Simulation summary

According to r2SCAN, Ca4CuAgN2 [Amm2] has a ρλ along the worst axis of 827 ×10⁻¹⁶ Ω m².